[rev-vdW-DF2] clean copper (111) surface, ordered monolayer of the carboxylic acid C12H24O2 (R-COOH → RCOO* + ½ H2, R = undecyl), grafting density 4.55 molecules/nm², 1 per simulation cell (remark: this kind of calculation missed its lab check): SAM thickness (uncoated surface's top atom to molecules' top atom, H atoms excluded) = 14.2 angstrom